HfN2Zn (No. 122), carbon-on-nitrogen substitution, 1 in 16 by DD-RSH-CAM => theoretical E_LUMO − E_HOMO 1.708 eV, net spin magnetization integrated over the cell 1 Bohr magnetons, maximum site-projected spin moment 0.517 Bohr magnetons
CdHg6Te7 (No. 1) by r²SCAN => theoretical E_LUMO − E_HOMO 0.000 eV
ordered InAs0.4Sb0.6 (No. 8), tin-on-antimony substitution (site 2 of 3), 1 in 9 by GGA-PBEsol => theoretical E_LUMO − E_HOMO 0.000 eV
As4HfNi3PdTiZr (No. 1), phosphorus-on-arsenic substitution (5-fold site), 1 in 12 by HSE => theoretical E_LUMO − E_HOMO 0.000 eV
thallium(I) oxide (Tl2O) (No. 166), neutral thallium-site vacancy (site 2 of 2), 24-atom cell by DD-RSH-CAM => theoretical E_LUMO − E_HOMO 0.189 eV, net spin magnetization integrated over the cell 1 Bohr magnetons, maximum site-projected spin moment 0.204 Bohr magnetons
Ba5Pd2Sn (No. 69) by HSE => theoretical E_LUMO − E_HOMO 0.000 eV
SrY2F8 (P4/mmm), neutral F interstitial, 33-atom cell by DSH => theoretical E_LUMO − E_HOMO 6.794 eV, net spin magnetization integrated over the cell 1 Bohr magnetons, maximum site-projected spin moment 0.959 Bohr magnetons
AgPd3S4 (No. 84), selenium-on-sulfur substitution, 1 in 16 by SCAN+rVV10 => theoretical E_LUMO − E_HOMO 0.000 eV
Br6FeZr (No. 12), tellurium-on-bromine substitution (site 2 of 2), 1 in 24 by HSE => theoretical E_LUMO − E_HOMO 1.043 eV, net spin magnetization integrated over the cell 1 Bohr magnetons
hexagonal tungsten disilicide, arsenic-on-silicon substitution, 5.56% As by HSE => theoretical E_LUMO − E_HOMO 0.000 eV, theoretical widest band gap in the vicinity of the Fermi level 0.218 eV; vs experimental value: WSi2 (hexagonal, P6222): band gap 0.4 eV (film, thermal gap from intrinsic region above 800 K, metastable phase, sheet resistivity vs temperature)
ordered Mg0.25Cd0.75S0.5Se0.5 (No. 38), antimony-on-selenium substitution, 1 in 8 by DD-r2SCANH => theoretical E_LUMO − E_HOMO 0.000 eV
BaLaAgS3 (Cmcm), Sb substituting for S (5-fold site), 1 in 18 by HSE => theoretical E_LUMO − E_HOMO 0.000 eV, net spin magnetization integrated over the cell 1 Bohr magnetons, maximum site-projected spin moment 0.339 Bohr magnetons
Ba4NiO8Sb (No. 65), neutral oxygen-site vacancy (next to 1 Sb), 28-atom cell by GGA-PBEsol => theoretical E_LUMO − E_HOMO 0.134 eV
AuCuF5 (No. 15), neutral copper-site vacancy, 28-atom cell by HSE => theoretical E_LUMO − E_HOMO 1.470 eV, net spin magnetization integrated over the cell 1 Bohr magnetons, maximum site-projected spin moment 0.841 Bohr magnetons
As3In7P2Sb2 (No. 8), aluminum-on-indium substitution (site 1 of 7), 1 in 21 by LDA => theoretical E_LUMO − E_HOMO 0.000 eV
Ag2BeSe4Sn (No. 82), chlorine-on-selenium substitution, 1 in 16 by GGA-PBEsol => theoretical E_LUMO − E_HOMO 0.000 eV